Calculated properties

According to r2SCAN+rVV10 on rev-vdW-DF2 geometries, an ordered monolayer of the carboxylic acid C12H24O2 (R-COOH → RCOO* + H*, R = undecyl, H* on a surface anion) on bare monoclinic HfO2(001) (2.53 molecules per nm², 2 per cell) (remark: not checked against measurements; includes a rearrangement of the surface) has a ΔE_rxn per molecule (vs uncoated surface + gas, negative if favourable) of -3.69 eV.

According to ωB97M-V/C-PCM//B3LYP-D4, the wet-etch step in which HF in water breaks the Si-N bond of the SiCN cluster model Si(CH3)(NH2)2-NHSiH3 (3 extra explicit H2O, [etchant] = 1 M, associative pathway) (remark: this method missed its lab check; probably overstates the barrier, as another protonated group would leave first; ωB97M-V's Si-N barriers are far below those from measured etch rates) has a free energy of activation ΔG_act (25 °C, max. rise from reactants or any prior minimum, even off-path) of 71.6 kJ/mol and a log₁₀(k_TST/s⁻¹) per bond (25 °C, [etchant] = 1 M) of 0.2.